Simulation summary

Holes in Sc2GeO5 (space group C2/c) was studied in r2SCAN+SOC (remark: The holes are so heavy that they may hop rather than move in bands, which the calculation assumes), where its thermopower S with 1e+18 carriers/cm³ at 900 K equals 811 μV K⁻¹, its thermopower S with 1e+19 carriers/cm³ at 900 K equals 613 μV K⁻¹, its thermopower S with 1e+20 carriers/cm³ at 900 K equals 415 μV K⁻¹ and its thermopower S with 1e+21 carriers/cm³ at 900 K equals 217 μV K⁻¹. Conduction electrons in Ba₂CaB₂O₆ (space group C2/m) was studied in r2SCAN+SOC, where its thermopower S with 1e+18 carriers/cm³ at 900 K equals -621 μV K⁻¹, its thermopower S with 1e+19 carriers/cm³ at 900 K equals -423 μV K⁻¹, its thermopower S with 1e+20 carriers/cm³ at 900 K equals -232 μV K⁻¹ and its thermopower S with 1e+21 carriers/cm³ at 900 K equals -82 μV K⁻¹. Within HSE06+SOC, conduction electrons in AlAuTe₂ (space group Ibam) is found to have a thermopower S with 1e+18 carriers/cm³ at 900 K of -459 μV K⁻¹, a thermopower S with 1e+19 carriers/cm³ at 900 K of -266 μV K⁻¹ and a thermopower S with 1e+20 carriers/cm³ at 900 K of -110 μV K⁻¹. Within r2SCAN+SOC, electrons in Sr3B2S6 (space group C2/c) is found to have a thermopower S with 1e+18 carriers/cm³ at 900 K of -747 μV K⁻¹, a thermopower S with 1e+19 carriers/cm³ at 900 K of -549 μV K⁻¹, a thermopower S with 1e+20 carriers/cm³ at 900 K of -350 μV K⁻¹ and a thermopower S with 1e+21 carriers/cm³ at 900 K of -154 μV K⁻¹.